Crystal, Case, Theory, Remark, Result
vacuum-separated ZrO2 (011) slab containing 8 cation layers and constructed from the monoclinic structure (space group P21/c), "at +3% biaxial strain, bare", r²SCAN+rVV10, not checked against measurements, "ECN of cation layer 1 from each surface, averaged over the two sides 4.9; ECN of cation layer 2 from each surface, averaged over the two sides 6.3; ECN of cation layer 3 from each surface, averaged over the two sides 6.5; ECN of cation layer 4 from each surface, averaged over the two sides 6.6"
free-standing (101) slab of tetragonal (P42/nmc) Hf0.5Zr0.5O2 with 3 cation layers, "indexed on a 3.6 × 3.6 × 5.2 Å cell, Hf and Zr in alternate planes, with 4 H2O taken up on each face per 45 Å² cell", r²SCAN+rVV10, not checked against measurements; it may have no barrier to the lower form; sensitive to the arrangement of H; only metastable, "effective CN in cation plane 1, counted from the surface of higher vacuum energy 6.0; effective CN in cation plane 2, counted from the surface of higher vacuum energy 6.4; effective CN in cation plane 3, counted from the surface of higher vacuum energy 6.0"
vacuum-separated HfO2 (111) slab containing 5 cation planes and constructed from the non-centrosymmetric orthorhombic structure (space group Pca2_1), "polar axis c, in-plane lattice relaxed, with areas as cut, with 1 × (OH⁻ added on the positive face and H⁺ added on the negative face) per 45 Å² cell", r²SCAN+rVV10, not checked against measurements, effective coordination number (ECoN) of cation layer 1 from the positive polar face 6.2; effective coordination number (ECoN) of cation layer 2 from the positive polar face 6.8; effective coordination number (ECoN) of cation layer 3 from the positive polar face 6.8; effective coordination number (ECoN) of cation layer 4 from the positive polar face 6.8; effective coordination number (ECoN) of cation layer 5 from the positive polar face 5.9